| Formula | Symmetry | Functional | Conduction-band effective mass [mₑ] |
|---|---|---|---|
| tetragonal CsPSr | P4/nmm, #129 | PBEsol | 0.25 |
| monoclinic BiIn2LaS2Te2 | P2/m, #10 | LMBJ | 0.14 |
| rhombohedral HfO3Zn | R3c, #161 | PBEsol | 0.39 |
| monoclinic Br4Cl2PbRbSb | C2, #5 | PBEsol | 0.64 |